Crystal, System, Functional, Remark, "E_f(EF,electrode) relative to molecular H2 and molecular O2 [eV]"
H-for-O substitution in the TiN(001)/a-HfO2/TiN(001) stack (excess O: 5.2 nm⁻²), "9.5 angstrom from the electrode's outer atomic plane at interface no. 1, inside non-crystalline HfO2, bonding partners 4 Hf, 8.6×10¹³ per square centimetre", r2SCAN, one site in one model; includes a wider rearrangement of the stack; not checked against measurements, 4.29